Simulation summary

PBEsol gives the (001) surface of RuFe3CaSrSi4 (#129) (non-spin-polarized) a surface energy σ of 1.2 J m-2.
HSE06 predicts that Rb2AuSn (I-4c2) has a calculated minimum direct band gap of 1.15 eV and a calculated energy gap including spin-orbit interaction of 1.07 eV.
r2SCAN+rVV10 predicts that Ba5GeN2 (#11) has a mass per unit volume of 4.76 g/cm3, an E_hull (compound itself excluded from the hull) of 46 meV per atom, a crystal binding energy relative to isolated atoms of 3.73 eV per atom and a total DOS at the Fermi energy of 0.23 per eV per atom.
r2SCAN+rVV10 predicts that TiMg3ScSb4 (#11) has a ΔH_f of -0.6 eV per atom.
r2SCAN+rVV10 gives ZrSnSiO6 (Imma) a ΔH_f of -2.9 eV per atom.
PBEsol gives FeY (#62) a bulk modulus B_0 of 87 GPa.
r2SCAN gives TcW4 (#87) a direction-averaged CLTE at 300 K (full QHA with r2SCAN) of 5.0 10⁻⁶/K and a fraction of the positive contribution to thermal expansion canceled by modes with negative Grüneisen parameters at 300 K (r2SCAN) of 0.00 %.
r2SCAN gives K2TaNb3O11 (P1) a ΔH_f of -2.9 eV per atom.
r2SCAN+U predicts that CoYSr2O5 (#62) has a total magnetic moment per atom of 0.0 Bohr magnetons per atom.
r2SCAN predicts that HfInAuO5 (#14) has a calculated minimum direct band gap of 2.43 eV.
r2SCAN predicts that GaCo4Fe2Si (#123) has a shear modulus of 117 GPa and a modulus of elasticity in tension of 298 GPa.
r2SCAN, at 300 K with vibrations predicts that Al9Ga6RuSc16 (#225) has a r2SCAN volume at 300 K including vibrational effects of 19.00 Å3/atom.
r2SCAN gives Ni2Fe (#63) a shear modulus of 79 GPa and a modulus of elasticity in tension of 209 GPa.
r2SCAN predicts that LaV3SiBi (#59) (remark: the magnetic order is undecided) has a total magnetic moment per atom of 0.0 Bohr magnetons per atom.
r2SCAN predicts that YAg (Cmcm) has a total magnetic moment per atom of 0.0 Bohr magnetons per atom.
r2SCAN gives AgRu2Ge (#1) a volume of 15 Å3/atom.
r2SCAN+rVV10 predicts that Pb2S (P4/nmm) has a mass per unit volume of 8.90 g/cm3, an E_hull (compound itself excluded from the hull) of 16 meV per atom, a crystal binding energy relative to isolated atoms of 3.53 eV per atom and a total DOS at the Fermi energy of 0.20 per eV per atom.
HSE06 gives HfWO4 (P-421m) a calculated energy gap of 0.0 eV.
r2SCAN+U+rVV10 gives VSn2O6 (#12) a volume of 12 Å3/atom.
r2SCAN predicts that Au4Rb3Cs (#25) has a volume of 37 Å3/atom.
r2SCAN predicts that NiLa2Ba2As4 (#14) has a mass per unit volume of 5.65 g/cm3, an E_hull (compound itself excluded from the hull) of 59 meV per atom, a crystal binding energy relative to isolated atoms of 4.47 eV per atom and a total DOS at the Fermi energy of 0.35 per eV per atom.
r2SCAN+rVV10 predicts that NiP2Se7 (#2) has a mass per unit volume of 4.36 g/cm3, an E_hull (compound itself excluded from the hull) of 72 meV per atom and a crystal binding energy relative to isolated atoms of 3.18 eV per atom.
r2SCAN+rVV10 predicts that Ge3As2Se3 (#3) has a volume of 26 Å3/atom.
r2SCAN predicts that Al2Ru3Cr (#164) has a ΔH_f of -0.5 eV per atom.
r2SCAN predicts that the (01-12) surface of Cs4CNBr3 (#160) has a surface energy σ of 0.1 J m-2.
r2SCAN predicts that NbNiSi (P-62m) has a bulk modulus B_0 of 215 GPa.
r2SCAN+rVV10 predicts that Cr2SiOSe4 (#4) (remark: the magnetic order is undecided) has a maximum local magnetic moment of 2.95 μB, a magnetisation μ_0M of 0.39 T and an energy gain of the FM state over the most stable alternative spin configuration of 0.0 meV per magnetic atom.
r2SCAN gives In5Gd3S12 (#156) a maximum local magnetic moment of 6.95 μB, a magnetisation μ_0M of 0.00 T and an energy gain of the FM state over the most stable alternative spin configuration of -1 meV per magnetic atom.
r2SCAN+rVV10 gives MgSi2Se5 (#122) a total magnetic moment per atom of 0.0 Bohr magnetons per atom.
PBEsol+DMFT at 600 K with a fixed double counting, paramagnetic gives MoMn2C (Cmcm) (double counting: fixed, bands: pbesol, kelvin: 600) a band gap of the paramagnetic state from DMFT of 0.0 eV, a mass enhancement m*/m from DFT+DMFT of 2.20, a DMFT electronic specific heat coefficient per formula unit of 30.3 mJ/(mol K²), a DMFT long-time local moment along one axis in the paramagnetic state, maximum over sites of 1.04 μB and a maximum root-mean-square z component of the instantaneous local moment in DMFT of 2.26 μB.
r2SCAN gives Sc4C2SBrCl (#186) a volume of 18 Å3/atom.
r2SCAN predicts that La3O4F (P-1) has a total magnetic moment per atom of 0.0 Bohr magnetons per atom.